rev-vdW-DF2//r2SCAN+rVV10 predicts that the reaction SiH3* → SiH2* + H* (decomposition of an adsorbed fragment; the group's H moves to a surface Si atom that is three or more bonds from its site, and its Si atom bonds to a surface Si atom that is two bonds from its site) at the two atoms of one dimer (Si-SiH3 and Si-H) on otherwise clean Si(001)-2×1 at ε∥ = −3.0% (A = 2.22 nm² per surface cell) (remark: not checked against measurements; a state with two lone dangling bonds may have a lower, spin-polarized form) has an energy of the products relative to the reactants of -0.26 eV. DFT (PBEsol) predicts that the band of the bend of OH bonded to two Al (the 2nd highest in wavenumber of 3 such; 5 modes per cell) at the reacting site after the step O-H* + (O)2MoF4* → (O)3MoF3* + HF (earlier: MoF6 binds at O-H and loses F as HF, then the grafted group loses F as HF to another O-H) on hydroxyl-covered (0001) face of alpha-Al₂O₃ with 15.3 bridged OH groups/nm² (in-plane cell area of 1.4 nm²) (remark: such values missed their lab check in r2SCAN+rVV10; the product may have lower forms) has a harmonic band position averaged over modes with intensities as weights of 895 cm⁻¹. ωB97M-V/C-PCM//B3LYP-D4 predicts that the aqueous cleavage of the Si-C bond of SiF3-CH2F (a cluster model of a low-k film, as made or after a plasma) by OH⁻ (3 further explicit waters, etchant at 1 mol/L, associative path) (remark: this method missed its lab check; no saddle was found, so a constrained structure stands in for it) has a Gibbs free energy difference ΔG at 25 °C of transition state 1 (Si-O formation accompanied by H transfer) with respect to the sum of the isolated reactants of 37.0 kJ mol⁻¹. r2SCAN meta-GGA gives Ga migration by the vacancy mechanism in Ni2Al3 in P-3m1 (on Al's site, paired with a vacancy of Al) (remark: not checked against measurements; an upper bound; activation energies built on it missed their lab check) a barrier to migration parallel to the (001) plane of 0.82 eV, an upper bound on the migration barrier for three-dimensional diffusion of 1.14 eV and a highest saddle-point energy for solute jumps, relative to the most stable solute–vacancy pair of 0.61 eV. RPBE on r2SCAN+rVV10 geometries gives a ferroelectric Pca2_1 Hf₀.₅Zr₀.₅O₂(001) film sandwiched between Mo(110) electrodes under short-circuit conditions (N = 8 cation planes, ordered solid solution, bcc Mo coherently strained to the film, abrupt single-domain slab, P measured from cubic Fm-3m fluorite, one monolayer of Pt in place of the top electrode's first plane, polarized toward the top interface) (remark: not checked against measurements; an electrode reconstructed) a shift in the top-interface electron SBH from the unmodified interface's of 1.62 eV. ωB97X-D3(BJ) predicts that the product complex of the gas-phase ligand exchange Mo((CH3)3CN)2Cl2 + AlH3 → MoH((CH3)3CN)2Cl + AlH2Cl (2S+1 = 1) has a Mayer bond index of the additional N–Al bond joining the two reactants of 0.66 and a total Hirshfeld charge of the reactant 1 fragment of 0.02 e. LAK on r2SCAN geometries gives an O atom (bonded to 2 Ga and 1 Zn; 3.70 Å from the defect) at two interstitial H from a split H2 (charge 0; as one H on metal and a hydroxyl; the metals nearest to either H are Zn at 1.6 Å, Ga at 2.4 Å, Zn at 2.5 Å, Ga at 2.6 Å and Zn at 2.7 Å) in underdense amorphous InGaZnO₄ of density 5.53 g/cm³ (remark: such values missed their lab check; a learned potential made the glass) a ¹⁷O quadrupolar coupling constant C_Q of -4.01 MHz. TASK on r2SCAN geometries gives the P-4m2 phase of InAlP₂ with carbon substituted for 6.25% of its aluminum atoms (6.8×10²⁰ dopants per cm³) (ordered alloy, neutral dopants (periodic supercell), pristine r2SCAN lattice, site symmetry Cs, spin-orbit coupling excluded) (remark: not checked against measurements; another form is close in energy, and other methods may prefer it) a conduction valley energy at k = 0.21·Z (from Γ) relative to the CBM in the undoped host of 0.113 eV, a Δ(E_valley − E_CBM) on doping for the conduction valley at fraction 0.21 from Γ toward Z of -0.012 eV, a R-valley energy referenced to the CBM in the undoped host of 0.117 eV and a doping-induced change in the R conduction-valley energy relative to the CBM of -0.166 eV. r2SCAN+rVV10 on rev-vdW-DF2 geometries predicts that an ordered monolayer of the amine C8H19N (R-NH2 → RNH2*, R = octyl) on bare CoSi2(111), ending in a Si-Co-Si trilayer (4.1 molecules per nm², 2 per cell) (remark: not checked against measurements) has a substrate workfunction (WF) before SAM deposition of 5.34 eV. HSE06 hybrid DFT predicts that P21/c ZrO₂ with 9.38% of the cations replaced by La and 9.38% by V (zero external stress, random alloy modelled by one Zr₂₆La₃V₃O₆₄ SQS) (remark: not checked against measurements) has a calculated band gap Eg (counting any defect levels) of 3.8 eV. LAK on r2SCAN geometries predicts that an O atom (bonded to 3 Ga; 3.98 Å from the defect) at an O vacancy (charge +2; the missing O was bonded to 3 Ga; nearest metals Ga at 2.3 Å, Ga at 2.3 Å, Ga at 2.5 Å, Ga at 3.1 Å and Ga at 3.1 Å) in Ga₂O₃ with an amorphous structure (remark: such values missed their lab check; a learned potential made the glass) has a ¹⁷O quadrupolar coupling constant C_Q of 3.99 MHz. HSE06-D3(BJ)//r2SCAN+rVV10 gives the reaction Pb* + 2 F* + HNMe2(g) → Pb vacancy + PbF(NMe2)(g) + HF(g) at a top Pb atom (originally bonded to 7 F) on (111) crystal plane of beta-phase PbF₂, as a surface (surface area of 1.35 nm² per cell) (remark: r2SCAN+rVV10 missed its lab check on which materials etch; may include a rearrangement of the surface; the vacancy's form may be peculiar to r2SCAN+rVV10) an overall reaction energy per removed atom of 3.86 eV. r2SCAN meta-GGA gives Si-rich a-SiN:H (13% H) containing one added Rh atom (net charge 0, mean of per-cell minimum-energy sites) (remark: this method missed its lab check; the glass is a bond-switching model) a nearest-neighbor distance of Rh of 2.17 Å. PBEsol on HSE06 geometries predicts that an O vacancy with added 2 H (charge +2; 0.7 Å into the amorphous SiO2 from the interface; nearest its centre are Si at 1.0 Å, O at 1.2 Å and H at 1.6 Å) in a stack of o-phase Hf₀.₅Zr₀.₅O₂(100) on an amorphous SiO₂ layer (remark: atoms' shifts narrowly missed their lab check; one small model of the interface; the alloy is an ordered stand-in; includes a wider rearrangement of the stack) has a defect-induced Hf 4f BE shift in the initial-state approximation (one atom, 3.2 Å from the defect center) of 0.33 eV, an initial-state O 1s core-level shift (CLS) in binding energy due to the defect for a single atom at 3.5 Å from its centre (3rd highest in value of 3 inequivalent sites there) of 0.35 eV, an initial-state O 1s core-electron binding energy shift (ΔCEBE) induced by the defect on one atom lying 3.5 Å from its centre, the 2nd of 3 classes at that radius from highest to lowest value of 0.68 eV, a defect-induced ΔEB(O 1s) (initial state, one atom 3.5 Å from the defect center, highest of 3 distinct values there) of 0.74 eV, a defect-induced O 1s BE shift in the initial-state approximation (one atom, 3.6 Å from the defect center) of 0.67 eV and a mean initial-state O 1s core-electron binding energy shift (ΔCEBE) induced by the defect on 2 atoms lying 3.7 Å from its centre of 0.48 eV. r2SCAN meta-GGA predicts that an extra B atom in amorphous Ti37Al27C36 (in one cell, at the most stable site, with nearby atoms C 1.63, Ti 2.32, Ti 2.35, Ti 2.36, Ti 2.38, Ti 2.43, Ti 2.48 Å away, without zero-point energy) (remark: not checked against measurements; a most stable site has a host atom moved to another place, and a lower one may have been missed; a learned potential made the glass) has a solution energy at the most stable site per atom, relative to α-rhombohedral B of -1.03 eV. r2SCAN with semicore states gives an O atom (bonded to 2 Ga and 1 Zn at 1.88 to 2.00 Å) in amorphous Ga-Zn oxide (Ga:Zn = 5:1) (defect-free, quenched sample 8) (remark: such values missed their lab check; a learned potential made the glass) a ¹⁷O quadrupolar coupling constant C_Q of 5.39 MHz. LAK on r2SCAN geometries predicts that As-doped ZnTe (F-43m, 2.8×10²⁰ cm⁻³, 1.56% of Te sites substituted) (periodic doping, neutral charge state, lattice vectors held at pristine r2SCAN+rVV10 values, SOC off) (remark: not checked against measurements) has a depth of EF below the valence-band edge for rigid undoped-host bands with the same hole count of 0.102 eV and a density of states at the Fermi energy for a rigid-band model of the pristine host with equal hole density of 4.2e+21 per eV per cm³. optB88-vdW//rev-vdW-DF2 gives the reaction 2 Ru(Me-amd)2(CO)2(g) + 4 SiHCl3(g) → Ru2Si3(s) + SiCl4(g) + 4 CH3NCCH2(g) + 4 HCN(g) + 4 CO(g) + 4 H2(g) + 8 HCl(g) (Me-amd: N,N'-dimethylacetamidinate) (remark: this method missed its lab check, putting depositions too far uphill) a free energy change of the reaction at 400 °C, 1 bar of each gas of 0.70 eV. r2SCAN+rVV10 on rev-vdW-DF2 geometries gives an ordered monolayer of the silanetriol C4H12O3Si (O-H* + R-Si(OH)3 → O-Si(OH)2R* + H2O, R = butyl) on hydroxylated monoclinic ZrO2(-111), with 4.5 bridging OH per nm² (remark: not checked against measurements; the silanes aren't cross-linked; a small difference, which magnifies errors; at one density or more, includes a rearrangement of the surface; at one density or more, protons moved, so the layer isn't quite the equation's product) a ΔE per added molecule (2.25 → 4.51 molecules/nm², ΔE < 0 favorable) of -1.0 eV. binary-encounter-Bethe (BEB) theory on G0W0 levels//ωB97X-D3(BJ) predicts that gaseous CF3SH (name: trifluoromethanethiol) (remark: not checked against measurements) has a Maxwellian-averaged ionization rate coefficient at an electron temperature of 2 eV of 8.8e-17 m³/s, a Maxwellian-averaged ionization rate coefficient at an electron temperature of 3 eV of 8.7e-16 m³/s, a Maxwellian-averaged ionization rate coefficient at an electron temperature of 5 eV of 6.9e-15 m³/s and a Maxwellian-averaged ionization rate coefficient at an electron temperature of 10 eV of 4.4e-14 m³/s. DFT (PBEsol) gives a 5-atom Sb cluster on the bare RuO₂(110) surface (most stable horizontal arrangement) (remark: the slab's magnetism may be an artefact) a minimum Sb–Sb distance within the cluster of 2.95 Å, a shortest bond length to surface O of 2.04 Å, a Q_Bader of the cluster of 3.20 e, a net Hirshfeld spin moment of the cluster of 0.0 μB and an E_adh (vs. isolated cluster at its as-adsorbed geometry, positive if bound) of 11.64 eV. rev-vdW-DF2 gives the surface step Si₃H₈* + F* → SiH₃SiH₂SiH₂* + HF* on the Si-terminated TaSi₂(101̄2) surface carrying 15.7 preadsorbed F per nm² (in-plane cell area 1.53 nm²) (remark: the layer has a lower arrangement that the search missed; the barrier may be far too high, as the path may not begin at the reactant's lowest pose; the surface itself rearranges; the layer rearranges into a higher form than its reference, and a lower one may exist; the search may have missed a lower arrangement of the layer; may include a further rebuilding of the surface) a Si-H bond length in the transition state (breaking bond) of 1.83 Å, a TS H···F distance (bond formation) of 1.19 Å, a magnitude of the TS imaginary frequency with the slab atoms held fixed of 920 cm⁻¹, a net adsorbate charge at the transition state from Bader analysis of -0.07 e and a ZPE(TS) − ZPE(reactant state) of -0.09 eV. HISS predicts that interstitial N complexed with a Fe dopant on a Ga site in alpha-gallium nitride (total magnetic moment 4 μB for q = 0 and 3 μB for q = -1) (remark: such barriers missed their lab check, and real ones can be far lower) has a classical e⁻ capture barrier (CCD curve crossing, q_initial = 0) of 0.33 eV, a nonradiative electron capture barrier in the Marcus approximation, charge state 0 before capture of 0.30 eV and an Eb (Marcus), hole capture, q = -1 of 2.39 eV. transition-state theory on r2SCAN+rVV10 gives the reaction Ge-O + HBr → Ge-Br + H-O of one molecule with one Ge-O bond in amorphous-phase GeO₂ (for cleavage of one 1.74 Å bond selected for a low transition-state energy, where the attacked Ge has 4 O neighbors and the departing O has 2 Ge neighbors, with an Ge–O–Ge angle of 131°) (remark: not checked against measurements; a learned potential made the glass; may be several orders of magnitude too high; rough, as the saddle's unstable mode wasn't resolved; the attacked bond doesn't fully break; a higher saddle may lie on the way; no tunnelling or back reaction) a lg k at 25 °C (rate constant k in s⁻¹, reactant molecule already beside the bond) of 10.5 and a log10 of the reaction rate per bond in s⁻¹ at 25 °C, in equilibrium with the gas at 1 bar of 6.9. r2SCAN molecular dynamics gives the recoil ejection of Ga from the surface of bare In0.5Ga0.5As(110) (kick along the outward normal to the Ga atom, which has 3 Ga-As bonds to the surface and lies 0.84 Å below the highest atom, 1.46 nm² cell at 0 K, one trajectory after a recoil of 6.373 eV) a kinetic energy of Ga along the surface normal at t = 113.87 fs of 1.83 eV, a kinetic energy of Ga along the surface normal at t = 139.46 fs of 1.33 eV, a kinetic energy of Ga along the surface normal at t = 169.72 fs of 0.94 eV and a kinetic energy of Ga along the surface normal at t = 198.54 fs of 0.77 eV. RPBE ΔSCF on r2SCAN+rVV10 geometries gives an F atom (bonded to Ti, and to Mo of the surface; one of 3 alike) of intact adsorbed TiF4 on bare Mo(110) slab (coverage 0.89 × 10¹⁴ cm⁻²) (remark: its lab check passed, but had no case like this) a F 1s binding energy (referenced to the Fermi level, calibrated to one measured line) of 684.37 eV. DFT (PBEsol) predicts that the band of the C-C stretch of CH3 bonded to C (2 modes per cell) at the reacting site after the step O-H* + AlEt3 → O-AlEt2* + C2H6 on hydroxylated monoclinic HfO2(-111), with 2.3 terminal OH and 2.3 bridging OH per nm² (1.3 nm² cell) (remark: the product may have lower forms) has a d_avg of the bonds involved in the stretching mode of 1.530 Å. r2SCAN+rVV10 gives perovskite PbTiO3 ((110) film at -2% biaxial strain, space group Pm) (remark: not checked against measurements) an effective number of nearest neighbors around Ti of 5.1, a maximum Ti displacement from the ideal position of 0.27 Å and a maximum O displacement from the ideal position of 0.02 Å. r2SCAN+rVV10 gives the band of the bend of CH bonded to two C and Hf (mixed with the C-C stretch of CH bonded to two C and Hf; the 3rd highest in wavenumber of 7 such; 3 modes per cell) at the reacting site after the step O-H* + Hf(MeCp)2Me(OMe) → O-Hf(MeCp)Me(OMe)* + MeCpH on hydroxylated α-cristobalite SiO₂(101) (single silanols, 4.9 OH/nm²) (in-plane cell area of 1.6 nm²) (remark: the product may have lower forms) a portion of the band attributable to the stated motion of 63 %. PBEsol + Landauer transport gives the O-decorated Σ13(510)/[001] STGB in bcc-W (interstitial solute, areal density 1.3 nm⁻²) (remark: the same calculation in r2SCAN missed its lab check on pure metals' clean boundaries; may not be converged) a segregation-induced change in GB specific resistance of 0.197 fΩ m², a Sharvin-corrected specific resistance of 0.952 fΩ m², an average electron reflection coefficient of 47.8 % and a Landauer G/A of 0.5021 ×10¹⁵ S/m². ωB97X-D3(BJ) gives the product complex of the gas-phase reaction Hf(CH3)2Cp2 + HOSiH2OSiH2OH → Hf(OSiH2OSiH2OH)(CH3)2Cp + CpH (singlet; path: direct proton transfer from the second OH; second reactant: a molecular model of a pair of neighbouring silanols; surface modeled: silica) a ΔS(298 K, 1 bar) relative to separated reactants of -189.1 J/(mol K), an additional inter-reactant Hf–O bond distance of 2.49 Å, a Mayer bond index of the additional Hf–O bond joining the two reactants of 0.25 and a total Hirshfeld charge of the reactant 1 fragment of 0.21 e. ωB97M-V//r2SCAN+rVV10 gives the reaction O-H* + O-Ti(OiPr)3* → (O)2Ti(OiPr)2* + iPrOH (later ligand exchange; following O-H* + Ti(OiPr)4 → O-Ti(OiPr)3* + iPrOH; the grafted Ti is bonded to two O and one OH of the surface) on amorphous Ta₂O₅ surface with an OH density of 4.7 nm⁻² (A = 1.27 nm² per surface cell) (remark: r2SCAN+rVV10 missed its lab check on barriers; one patch of a glass that a learned potential made; the path ends above the lowest product, and the step's own rise may be far lower) an overall reaction barrier, maximum energy rise from any state to a subsequent state, including product desorption of 1.90 eV.